Calculated properties

Within PBEsol + Landauer transport, the Σ3 (112) symmetric tilt grain boundary about the [1-10] axis in CsCl-type RuAl, with Cu substituting for Al (solute coverage 2.29 atoms/nm²) (remark: the same calculation in r2SCAN missed its lab check on pure metals' clean boundaries; a lower, rearranged form isn't counted; may not be converged) is found to have a ΔγGB (specific resistance change from the clean GB) of 0.141 fΩ m², a RA of 0.763 fΩ m², an average electron reflection coefficient of 51.0 % and a Landauer conductance per unit area of 0.6692 ×10¹⁵ S/m².

Ti impurity at the hcp Ru (10-13)[1-210] symmetric tilt GB (substitutional at Ru site, 1.5 solute atoms/nm²) was studied in PBEsol + Landauer transport (remark: the same calculation in r2SCAN missed its lab check on pure metals' clean boundaries; may not be converged), where its ΔγGB (specific resistance change from the clean GB) equals 0.072 fΩ m², its RA equals 0.392 fΩ m², its average electron reflection coefficient equals 40.7 % and its Landauer conductance per unit area equals 1.039 ×10¹⁵ S/m².

Within PBEsol + Landauer transport, Al at the Σ11 (113)[1-10] symmetric tilt grain boundary in fcc Rh (substituting for Rh, 2.78 solute atoms per nm²) (remark: the same calculation in r2SCAN missed its lab check on pure metals' clean boundaries; may not be converged) is found to have a ΔγGB (specific resistance change from the clean GB) of 0.137 fΩ m², a RA of 0.338 fΩ m², an average electron reflection coefficient of 44.2 % and a Landauer conductance per unit area of 1.307 ×10¹⁵ S/m².

Within PBEsol + Landauer transport, substitutional Ru on the Al site at the Σ5(310)[001] symmetric tilt grain boundary of CsCl-type NiAl (solute coverage 3.86 atoms/nm²) (remark: the same calculation in r2SCAN missed its lab check on pure metals' clean boundaries; the solute changed the boundary's structure; may not be converged) is found to have a ΔγGB (specific resistance change from the clean GB) of 0.301 fΩ m², a RA of 0.857 fΩ m², an average electron reflection coefficient of 46.3 % and a Landauer conductance per unit area of 0.5400 ×10¹⁵ S/m².

Within LAK + Landauer transport, O solute occupying an interstitial site at a Σ75 (3 -4 0)/(2 -11 10) asymmetric boundary in bcc Mo, θ = 52.2° (position 27 in the MLIP stability order of 142 sites (most stable = 1), coverage of 0.67 solute atoms per nm²) (remark: the same calculation in r2SCAN missed its lab check on pure metals' clean boundaries; the solute changed the boundary's structure) is found to have a ΔγGB (specific resistance change from the clean GB) of 0.068 fΩ m², a RA of 1.07 fΩ m², an average reflection probability R for electrons incident from the (3 -4 0) grain of 55.2 %, an average reflection probability R for electrons incident from the (2 -11 10) grain of 54.4 % and a Landauer conductance per unit area of 0.5136 ×10¹⁵ S/m².

Within r2SCAN + Landauer transport, Al substituting for Sc at the Σ3 (112)[1-10] symmetric tilt grain boundary in L12 Al3Sc (1.22 solute atoms per nm²) (remark: this method missed its lab check on pure metals' clean boundaries; may not be converged) is found to have a ΔγGB (specific resistance change from the clean GB) of 0.020 fΩ m², a RA of 1.80 fΩ m², an average electron reflection coefficient of 50.3 % and a Landauer conductance per unit area of 0.2795 ×10¹⁵ S/m².

Within r2SCAN + Landauer transport, titanium at the symmetric [1-10] tilt boundary Σ3 (112) of fcc copper (substitutional at Cu site, 3.19 solute atoms/nm²) (remark: this method missed its lab check on pure metals' clean boundaries; may not be converged) is found to have a ΔγGB (specific resistance change from the clean GB) of 0.377 fΩ m², a RA of 0.482 fΩ m², an average electron reflection coefficient of 35.2 % and a Landauer conductance per unit area of 0.7303 ×10¹⁵ S/m².

Within LAK + Landauer transport, fcc Ir Σ5 (210)[001] symmetric tilt grain boundary with Cl segregant (substitutional at Ir site, 3.03 solute atoms/nm²) (remark: the same calculation in r2SCAN missed its lab check on pure metals' clean boundaries) is found to have a ΔγGB (specific resistance change from the clean GB) of 0.146 fΩ m², a RA of 0.633 fΩ m², an average electron reflection coefficient of 56.1 % and a Landauer conductance per unit area of 0.8860 ×10¹⁵ S/m².

Within PBEsol + Landauer transport, S substituting for Si at the Σ3 (112)[1-10] symmetric tilt grain boundary in fluorite CoSi2 (0.96 solute atoms per nm²) (remark: the same calculation in r2SCAN missed its lab check on pure metals' clean boundaries; may not be converged) is found to have a ΔγGB (specific resistance change from the clean GB) of -0.24 fΩ m², a RA of 1.37 fΩ m², an average electron reflection coefficient of 52.8 % and a Landauer conductance per unit area of 0.3859 ×10¹⁵ S/m².

C solute occupying an interstitial site at a Σ75 (3 -4 0)/(2 -11 10) asymmetric boundary in bcc W, θ = 52.2° (position 96 in the MLIP stability order of 135 sites (most stable = 1), coverage of 0.66 solute atoms per nm²) was studied in r2SCAN + Landauer transport (remark: this method missed its lab check on pure metals' clean boundaries), where its ΔγGB (specific resistance change from the clean GB) equals 0.008 fΩ m², its RA equals 1.63 fΩ m², its average reflection probability R for electrons incident from the (3 -4 0) grain equals 56.9 %, its average reflection probability R for electrons incident from the (2 -11 10) grain equals 57.3 % and its Landauer conductance per unit area equals 0.3496 ×10¹⁵ S/m².